First-principles data

formula	system	method	remark	result
amorphous In-Zn oxide (In:Zn = 1:2)	O atom (bonded to 3 In and 1 Zn; 2.71 Å from the defect) at an O vacancy (charge 0; the missing O was bonded to 4 In; nearest metals In at 1.7 Å, In at 1.8 Å, In at 2.5 Å, Zn at 2.9 Å and In at 2.9 Å)	LAK on r2SCAN geometries	such values missed their lab check; a learned potential made the glass; includes a lasting rearrangement of the glass	NQCC C_Q for ¹⁷O 2.61 MHz
melt-quenched amorphous InGaZnO4 (quench rate 270 K/ps)	O atom (bonded to 1 In, 2 Ga and 1 Zn; 3.51 Å from the defect) at interstitial H (charge +1; as a hydroxyl; nearest metals Zn at 2.4 Å, Zn at 2.5 Å, Zn at 2.6 Å, Ga at 2.6 Å and In at 2.6 Å)	LAK on r2SCAN geometries	such values missed their lab check; a learned potential made the glass	NQCC C_Q for ¹⁷O 2.03 MHz
glassy In2O3	O atom (bonded to 4 In at 2.10 to 2.33 Å), sample 3, generated by quenching, no defect introduced	LAK on r2SCAN geometries	such values missed their lab check; a learned potential made the glass	NQCC C_Q for ¹⁷O 2.36 MHz
amorphous mixed oxide of indium, gallium and zinc in the atomic proportions 5:1:3	O atom (bonded to 1 In, 1 Ga and 1 Zn; 3.03 Å from the defect) at interstitial H (charge -1; as H on metal; nearest metals In at 1.8 Å, In at 2.3 Å, In at 2.4 Å, Zn at 2.7 Å and In at 3.4 Å)	LAK on r2SCAN geometries	such values missed their lab check; a learned potential made the glass; usually not the lowest form at this charge; includes a lasting rearrangement of the glass	NQCC C_Q for ¹⁷O 4.28 MHz
amorphous oxide of In and Zn in the atomic ratio 1:1	O atom (bonded to 3 In; to 4 In without the defect; 3.57 Å from the defect) at interstitial H (charge +1; as a hydroxyl; nearest metals In at 2.6 Å, In at 2.6 Å, In at 2.7 Å, In at 2.8 Å and In at 2.8 Å)	LAK on r2SCAN geometries	such values missed their lab check; a learned potential made the glass; includes a lasting rearrangement of the glass	NQCC C_Q for ¹⁷O 4.59 MHz
glassy Ga2O3	O atom (neighbours Ga at 1.89 Å (which has 5 O), Ga at 1.90 Å (4 O), Ga at 1.93 Å (4 O); 3.84 Å from the defect) at an O vacancy (charge +2; the missing O was bonded to 3 Ga; nearest metals Ga at 1.7 Å, Ga at 2.0 Å, Ga at 2.0 Å, Ga at 3.0 Å and Ga at 3.5 Å)	r2SCAN meta-GGA	such values missed their lab check; a learned potential made the glass; includes a lasting rearrangement of the glass	NQCC C_Q for ¹⁷O 6.89 MHz; quadrupolar asymmetry parameter ηQ 0.25
amorphous mixed oxide of indium, gallium and zinc in the atomic proportions 3:1:2	O atom (bonded to 2 In, 1 Ga and 1 Zn at 1.98 to 2.26 Å), sample 6, generated by quenching, no defect introduced	LAK on r2SCAN geometries	such values missed their lab check; a learned potential made the glass; the sign means little, as η is near 1	NQCC C_Q for ¹⁷O -0.99 MHz
amorphous mixed oxide of indium, gallium and zinc in the atomic proportions 10:1:1	O atom (bonded to 4 In; 2.36 Å from the defect) at an O vacancy holding one H (charge -1; as H on metal; the missing O was bonded to 4 In; nearest metals In at 2.2 Å, In at 2.4 Å, In at 2.5 Å, In at 2.6 Å and In at 2.6 Å)	LAK on r2SCAN geometries	such values missed their lab check; a learned potential made the glass; it may ionize in a larger cell; metals trap two of the electrons, and in HSE06 such forms are almost never as stable as charge +1	NQCC C_Q for ¹⁷O 2.20 MHz
amorphous mixed oxide of indium, gallium and zinc in the atomic proportions 1:3:6	O atom (bonded to 1 In and 3 Zn; 3.40 Å from the defect) at interstitial H (charge -1; as a hydroxyl; nearest metals Zn at 2.5 Å, Zn at 2.6 Å, In at 2.7 Å, Ga at 3.0 Å and Zn at 3.0 Å)	HSE06 on r2SCAN geometries	such values missed their lab check; a learned potential made the glass; it may ionize in a larger cell; metals trap two of the electrons, and in HSE06 such forms are almost never as stable as charge +1; includes a lasting rearrangement of the glass	NQCC C_Q for ¹⁷O -2.77 MHz
amorphous In-Ga-Zn oxide (In:Ga:Zn = 1:2:1)	O atom (bonded to 1 In and 2 Ga; to 1 In and 3 Ga without the defect; 3.98 Å from the defect) at an O vacancy holding one H (charge +1; as H on metal; the missing O was bonded to 1 In and 2 Ga; nearest metals Ga at 1.8 Å, In at 1.9 Å, Ga at 2.2 Å, Ga at 3.6 Å and Ga at 3.7 Å)	LAK on r2SCAN geometries	such values missed their lab check; a learned potential made the glass; includes a lasting rearrangement of the glass	NQCC C_Q for ¹⁷O 4.68 MHz
amorphous mixed oxide of indium, gallium and zinc in the atomic proportions 2:2:1	O atom (bonded to 1 In and 2 Zn; 3.29 Å from the defect) at interstitial H (charge -1; as H on metal; nearest metals Zn at 1.6 Å, In at 2.1 Å, Ga at 2.7 Å, In at 2.8 Å and In at 3.3 Å)	r2SCAN meta-GGA	such values missed their lab check; a learned potential made the glass; usually not the lowest form at this charge; includes a lasting rearrangement of the glass	NQCC C_Q for ¹⁷O 4.01 MHz; quadrupolar asymmetry parameter ηQ 0.41
amorphous mixed oxide of indium, gallium and zinc in the atomic proportions 3:1:1	O atom (bonded to 3 In and 1 Zn; 3.65 Å from the defect) at an O vacancy holding one H (charge +1; as H on metal; the missing O was bonded to 3 In and 1 Ga; nearest metals Ga at 2.0 Å, In at 2.3 Å, In at 2.4 Å, In at 2.5 Å and In at 2.9 Å)	r2SCAN meta-GGA	such values missed their lab check; a learned potential made the glass	NQCC C_Q for ¹⁷O 2.33 MHz; quadrupolar asymmetry parameter ηQ 0.83
amorphous mixed oxide of indium, gallium and zinc in the atomic proportions 2:1:1	O atom (bonded to 4 In; 3.47 Å from the defect) at an O vacancy holding one H (charge -1; as H on metal; the missing O was bonded to 3 In and 1 Ga; nearest metals In at 1.8 Å, In at 2.4 Å, Ga at 2.6 Å, In at 3.5 Å and In at 3.6 Å)	HSE06 on r2SCAN geometries	such values missed their lab check; a learned potential made the glass; it may ionize in a larger cell; metals trap two of the electrons, and in HSE06 such forms are almost never as stable as charge +1; includes a lasting rearrangement of the glass	NQCC C_Q for ¹⁷O 4.32 MHz
amorphous mixed oxide of indium, gallium and zinc in the atomic proportions 1:1:4	O atom (bonded to 1 In, 1 Ga and 1 Zn; 3.03 Å from the defect) at an O vacancy holding two H (charge 0; as two H on metals; the missing O was bonded to 2 Ga and 1 Zn; nearest metals Zn at 1.9 Å, Ga at 1.9 Å, Ga at 2.1 Å, Ga at 3.0 Å and Ga at 3.1 Å)	HSE06 on r2SCAN geometries	such values missed their lab check; a learned potential made the glass; includes a lasting rearrangement of the glass	NQCC C_Q for ¹⁷O 5.81 MHz
amorphous mixed oxide of indium, gallium and zinc in the atomic proportions 4:1:1	O atom (bonded to 3 In at 2.05 to 2.14 Å), sample 4, generated by quenching, no defect introduced	LAK on r2SCAN geometries	such values missed their lab check; a learned potential made the glass	NQCC C_Q for ¹⁷O 1.89 MHz
amorphous oxide of In and Ga in the atomic ratio 3:1	O atom (bonded to 3 In and 1 Ga; 2.73 Å from the defect) at an O vacancy holding one H (charge -1; as H on metal; the missing O was bonded to 3 In and 1 Ga; nearest metals In at 2.1 Å, Ga at 2.2 Å, In at 2.5 Å, In at 2.7 Å and In at 3.7 Å)	HSE06 on r2SCAN geometries	such values missed their lab check; a learned potential made the glass; it may ionize in a larger cell; metals trap two of the electrons, and in HSE06 such forms are almost never as stable as charge +1	NQCC C_Q for ¹⁷O 0.97 MHz